DFT results

We ran HSE06 at r²SCAN's lattice on a Ta_Hf-H_i pair in polar orthorhombic hafnium oxide in #29 (C1-symmetric defect with net charge -1) and found that its bond length H-Ta (at the defect) is 1.812 Å.

When a Cl atom (in Cl4Ta; bonded to Ta; Cl-Ta 2.42 Å) of reacted TaCl5 (split into Cl4Ta (on O and Zn) and Cl (on Zn)) on ZnO(0001) (wurtzite, hydroxylated, 5.6 bridging OH/nm²) (adsorbate coverage of 0.92 per nm²) is calculated with r²SCAN ΔSCF on r²SCAN+rVV10 geometries (remark: its lab check passed, but had no case like this; the slab has an unscreened polarization field; the slab's own field lowers the top's lines by roughly 0.2 eV against the substrate's; other products may be lower), the core-level Cl 2p3/2 binding energy (from the vacuum level of the adsorbate-free surface, calibrated to one measured line) is 201.20 eV.

We ran r²SCAN on an O atom (bonded to 2 Ga and 2 Zn; 2.98 Å from the defect) at an O vacancy (charge +2; the missing O was bonded to 3 Ga; nearest metals Ga at 2.1 Å, Ga at 2.1 Å, Ga at 2.6 Å, Ga at 2.8 Å and Zn at 2.9 Å) in amorphous Ga-Zn oxide (Ga:Zn = 2:1) (remark: such values missed their lab check; a learned potential made the glass) and found that its quadrupole coupling C_Q of ¹⁷O is 2.34 MHz and its field-gradient asymmetry η is 0.25.

We ran HSE06-D3//r²SCAN+rVV10 on CF2 on clean tetragonal SrTiO3(001) with an outermost SrO layer (adsorbed without dissociation, 0.83/nm²) (remark: not checked against measurements; partly dissociated, with a bond stretched by over 18%; the real surface's reconstruction is left out; at best metastable, as a reacted form is lower in r2SCAN+rVV10) and found that its adsorption energy (negative if bound) is -2.95 eV.